Compound	Symmetry	Case	Theory	Remark	E_f [eV atom⁻¹]
Si3GeC4	Cm, no. 8	Cm order with 38% unlike pairs	HSE	-	-0.13
EuNiCu2	R3m	-	PET-OMat-S (machine-learned potential)	-	-0.12
Pt5Ni4 intermetallic	C2/m, no. 12	-	GGA-PBEsol	-	-0.06
Lu2Si2O7	Fd-3m, no. 227	-	optPBE-vdW	doubtful: it includes the strain energy of another functional's geometry	-3.28
ScHf2VC4	P2/m	-	r²SCAN	-	-0.83
Ta3Zr3VBi2 intermetallic	P-62m, no. 189	-	r²SCAN+SOC	-	-0.07
VTaGe (vanadium tantalum germanide)	I4/mmm, no. 139	-	MACE-MPA-0 (machine-learned potential)	-	-0.14
Al5CuSe6S2	R3m	-	PET-MAD-S 1.6 (machine-learned potential)	-	-0.98
Zr4Co7Ge6	Im-3m	-	GGA-PBEsol	-	-0.67
TlMgSbBr6	P-31m	-	GGA-PBEsol	doubtful: it relaxed to a cell whose proportions differ from the given one's by over 8%	-1.06
Pd2Cu7Sn3 intermetallic	Imm2, no. 44	-	optB86b-vdW	doubtful: it includes the strain energy of another functional's geometry	-0.13
MoCo4Ga3 intermetallic	I4/mmm, no. 139	-	mBEEF	doubtful: it includes the strain energy of another functional's geometry	-0.29
Mn5Fe2Ni3 intermetallic	P4/mmm, no. 123	-	PET-OMat-S (machine-learned potential)	-	0.02
Sc4BSb2	I4/mmm, no. 139	-	GGA-PBEsol	-	-0.80
MgPt4PdSb	P4/mmm	-	HSE	doubtful: it includes the strain energy of another functional's geometry	-0.66
Ta6FeC3S6	C2/m, no. 12	-	MS0	doubtful: it includes the strain energy of another functional's geometry	-0.81
B4Al3NAs6	R3m, no. 160	-	GGA-PBEsol	-	0.19
Hf2ZrS5Se	P3m1, no. 156	-	PET-OMAD-S+D3(BJ) (machine-learned potential)	-	-1.64
BaPdZn3 intermetallic	Pm-3m, no. 221	-	r²SCAN	-	-0.35
Sr2TeI2	R-3m, no. 166	-	MACE-MPA-0+D3(BJ) (machine-learned potential)	-	-1.93
AgNaZn3O4 (silver sodium zinc oxide)	Cm, no. 8	-	MACE-MPA-0 (machine-learned potential)	-	-1.23
Bi2MnAlO6 (bismuth manganese aluminum oxide)	P4/mmm, no. 123	-	GGA-PBEsol	-	-1.75
Nb11Mo intermetallic	Immm, no. 71	-	PET-MAD-S 1.6 (machine-learned potential)	-	-0.02
HfZrTaS6 (hafnium zirconium tantalum sulfide)	P3m1, no. 156	-	r²SCAN+D3(BJ)	-	-1.63